DFT results

1. RbGeI3 [Pna21]: r2SCAN+rVV10 total magnetic moment per atom 0.00 μB/atom